Calculated properties

PET-OMat-S (machine-learned potential) run on rhombohedral Mn3Fe5 (R-3m) (remark: not the ground state) finished: bulk modulus B = 28 GPa
HISS run on tetragonal Sr2VInAl2S8 (P-42m) finished: total magnetic moment per atom = 0.14 μ_B/atom
HISS+SOC run on TiGa2F8 (C2/m), (010) surface, 6.9 Å film finished: VBM depth below vacuum = 8.84 eV
DFT-r2SCAN run on LiNaPb2Br4Cl2 (P1) finished: electron effective mass = 0.91 mₑ
MACE-MPA-0 (machine-learned potential) run on tetragonal Sr2GaNbO6 (I4/m) finished: formation energy from the elements = -2.80 eV/atom
DFT-r2SCAN run on Ti2NbGe6, (001) film, about 14 Å thick ({0001} on the underlying hexagonal axes), with Zr for the outermost Ti finished: work function φ = 3.53 eV
DFT-HSE06 run on Fe8Ir (C2/m) finished: density of states within about 0.4 eV of the Fermi energy = 0.408 states/eV per atom, spin polarization near EF = -53.31 %, largest single-site spin moment (m_max) = 3.051 μ_B
DFT-PBEsol run on Cr3Ru (P4/mmm) finished: formation energy from the elements = 0.08 eV/atom
r2SCAN+rVV10 run on monoclinic RuNi4Al5 (C2/m) (remark: doubtful: it includes the strain energy of another functional's geometry) finished: formation energy from the elements = -0.68 eV/atom
DFT-HSE06 run on tetragonal Cs2GeBr4ClI (I4mm) finished: formation energy from the elements = -1.26 eV/atom
SevenNet-l3i5 (machine-learned potential) run on monoclinic ordered In0.875Ga0.125P0.875Sb0.125 (Cm), neutral Ga_In defect (site 4 of 7), 32 atoms per supercell, pure elements as reference finished: E_f = -0.43 eV
HSE12 run on Hf2In5, slab cut parallel to the (100) plane, thickness of about 10 Å, with substitution of the outermost In by Tl finished: theoretical bandgap energy = 0.00 eV